Q: What does r2SCAN+rVV10 give for K2DyBiTe4 in P2/m?
A: The field gradient Vzz (Bi) is 5.88 ×10²¹ V/m², the field gradient's asymmetry (Bi) is 0.43, the quadrupole coupling size (Bi) is 60.0 MHz and the highest NQR line (Bi) is 9.84 MHz.

Q: What does r²SCAN give for Sr2AuO2F in R-3m, #166?
A: The field gradient Vzz (Sr) is 14.9 ×10²¹ V/m², the field gradient's asymmetry (Sr) is 0.00, the quadrupole coupling size (Sr) is 110 MHz, the highest NQR line (Sr) is 18.4 MHz, the field gradient Vzz (O) is 11.4 ×10²¹ V/m² and the field gradient's asymmetry (O) is 0.00.

Q: What does HSE06 give for K2Ca4Si8O21 in P-1, #2?
A: The calculated band gap is 6.39 eV.

Q: What does r²SCAN give for the Nb-V compound Nb3V in Fm-3m, #225?
A: The interband ε2 (0.5 eV) is 150, the interband ε2 (0.75 eV) is 98, the interband ε2 (1 eV) is 56, the interband ε2 (1.25 eV) is 34, the interband ε2 (1.5 eV) is 23 and the interband ε2 (2 eV) is 24.